KSbS2 (C2/c) by r²SCAN+rVV10 → normalized first moment of the occupied S 3p projected density of states about the VBM -2.20 eV
Ba<sub>2</sub>ZnO<sub>3</sub> (C2/c, monoclinic) by r2SCAN → modulus of elasticity in shear 36.7 GPa, modulus of elasticity 95.9 GPa, lateral contraction ratio ν 0.31, density 6.17 g/cm^3, incompressibility K 80.9 GPa, A^U 0.47